First-principles data

Compound & Symmetry & Theory & Remark & Result \\
\hline
LaZnFeSnO6 & Pc & r2SCAN+U and HSE06 & signs depend on the cell's orientation & piezoelectric strain tensor component d$_{31}$ -0.5 pC/N; piezoelectric strain tensor component d$_{32}$ 2.0 pC/N; piezoelectric strain tensor component d$_{33}$ 0.1 pC/N; piezoelectric strain tensor component d$_{35}$ -0.3 pC/N \\
SnGeSi2 & I-42d & DFT-r2SCAN & signs depend on the cell's orientation & piezoelectric strain tensor component d$_{14}$ 0.6 pC/N; piezoelectric strain tensor component d$_{36}$ 0.3 pC/N \\
AgCu$_2$TaS$_4$ (silver copper tantalum sulfide) & P-42m & DFT-r2SCAN & signs depend on the cell's orientation & piezoelectric strain tensor component d$_{14}$ -3.8 pC/N; piezoelectric strain tensor component d$_{36}$ -4.7 pC/N \\
Na$_3$Eu(CO$_3$)$_3$ & Ama2 & r2SCAN and HSE06 & signs depend on the cell's orientation & piezoelectric strain tensor component d$_{15}$ -3.7 pC/N; piezoelectric strain tensor component d$_{24}$ -6.0 pC/N; piezoelectric strain tensor component d$_{31}$ -1.8 pC/N; piezoelectric strain tensor component d$_{32}$ -2.9 pC/N; piezoelectric strain tensor component d$_{33}$ 3.3 pC/N \\
Ag$_2$CdZn$_3$Ga$_2$S$_8$ & P1 & DFT-r2SCAN & signs depend on the cell's orientation & piezoelectric strain tensor component d$_{31}$ -0.2 pC/N; piezoelectric strain tensor component d$_{32}$ 0.3 pC/N; piezoelectric strain tensor component d$_{33}$ -0.1 pC/N; piezoelectric strain tensor component d$_{34}$ -2.5 pC/N; piezoelectric strain tensor component d$_{35}$ -5.7 pC/N; piezoelectric strain tensor component d$_{36}$ -0.3 pC/N \\
CuBSeS & I2$_1$2$_1$2$_1$ & DFT-r2SCAN & signs depend on the cell's orientation & piezoelectric strain tensor component d$_{14}$ 0.4 pC/N; piezoelectric strain tensor component d$_{25}$ 0.2 pC/N; piezoelectric strain tensor component d$_{36}$ 2.3 pC/N \\
BaGa$_2$SiS$_6$ & P1 & DFT-r2SCAN & signs depend on the cell's orientation & piezoelectric strain tensor component d$_{31}$ 0.6 pC/N; piezoelectric strain tensor component d$_{32}$ 0.7 pC/N; piezoelectric strain tensor component d$_{33}$ -5.9 pC/N; piezoelectric strain tensor component d$_{34}$ -11.9 pC/N; piezoelectric strain tensor component d$_{35}$ 6.6 pC/N; piezoelectric strain tensor component d$_{36}$ -5.9 pC/N \\
Ag$_2$HgSiSeS$_3$ & Cm & DFT-r2SCAN & signs depend on the cell's orientation & piezoelectric strain tensor component d$_{11}$ -7.7 pC/N; piezoelectric strain tensor component d$_{12}$ 8.7 pC/N; piezoelectric strain tensor component d$_{13}$ 3.9 pC/N; piezoelectric strain tensor component d$_{15}$ 21.5 pC/N; piezoelectric strain tensor component d$_{24}$ -21.8 pC/N; piezoelectric strain tensor component d$_{26}$ 9.1 pC/N \\
MnP$_2$S$_6$ & C2 & r2SCAN+rVV10 and HSE06 & signs depend on the cell's orientation & piezoelectric strain tensor component d$_{34}$ 2.0 pC/N; piezoelectric strain tensor component d$_{36}$ 0.2 pC/N \\
tetragonal ruthenium sesquisilicide & - & DFT-r2SCAN & signs depend on the cell's orientation & piezoelectric strain tensor component d$_{15}$ 7.7 pC/N; piezoelectric strain tensor component d$_{31}$ 17.2 pC/N \\
BaB$_2$Se$_4$ & Cc & r2SCAN+rVV10 and r2SCAN & signs depend on the cell's orientation & piezoelectric strain tensor component d$_{11}$ 3.2 pC/N; piezoelectric strain tensor component d$_{12}$ -9.9 pC/N; piezoelectric strain tensor component d$_{13}$ 7.7 pC/N; piezoelectric strain tensor component d$_{15}$ 17.2 pC/N; piezoelectric strain tensor component d$_{24}$ -5.6 pC/N; piezoelectric strain tensor component d$_{26}$ -16.8 pC/N \\
CdSe & R3m & r2SCAN+rVV10 and r2SCAN & signs depend on the cell's orientation & piezoelectric strain tensor component d$_{15}$ -11.2 pC/N; piezoelectric strain tensor component d$_{22}$ 1.3 pC/N; piezoelectric strain tensor component d$_{31}$ -3.8 pC/N; piezoelectric strain tensor component d$_{33}$ 7.2 pC/N \\
Pb3ZrTi2O9 & Pmm2 & DFT-r2SCAN & signs depend on the cell's orientation & piezoelectric strain tensor component d$_{15}$ -207 pC/N; piezoelectric strain tensor component d$_{24}$ -109 pC/N; piezoelectric strain tensor component d$_{31}$ 17.4 pC/N; piezoelectric strain tensor component d$_{32}$ 14.4 pC/N; piezoelectric strain tensor component d$_{33}$ -78.4 pC/N \\
AgAlTeS & Cc & r2SCAN+rVV10 and r2SCAN & signs depend on the cell's orientation & piezoelectric strain tensor component d$_{11}$ -3.2 pC/N; piezoelectric strain tensor component d$_{12}$ 1.4 pC/N; piezoelectric strain tensor component d$_{13}$ 2.3 pC/N; piezoelectric strain tensor component d$_{15}$ -10.2 pC/N; piezoelectric strain tensor component d$_{24}$ 9.5 pC/N; piezoelectric strain tensor component d$_{26}$ 5.0 pC/N \\
PdSnS (palladium tin sulfide) & P2$_1$3 & DFT-r2SCAN & signs depend on the cell's orientation & piezoelectric strain tensor component d$_{14}$ -1.4 pC/N \\
LaV3O9 & C2221 & DFT-r2SCAN & signs depend on the cell's orientation & piezoelectric strain tensor component d$_{14}$ -9.7 pC/N; piezoelectric strain tensor component d$_{25}$ -3.6 pC/N; piezoelectric strain tensor component d$_{36}$ 3.6 pC/N \\